Computed values

DFT (PBEsol) run on zinc-blende GaP (F-43m, No. 216), (110) face, 11.7 Å thick film (remark: doubtful: it includes the strain energy of another functional's geometry) finished: specific surface energy = 0.88 J m-2; vs experiment: surface energy = 1.9 J/m² (zinc-blende, (110) face)
DFT (r2SCAN) run on AlTaCSi (R3m, No. 160), (11-20) face, 4.5 Å thick film finished: mean NN distance = 2.160 Å, height difference between the highest and lowest nuclei in the film = 3.180 Å, minimum nearest-neighbour distance = 2.008 Å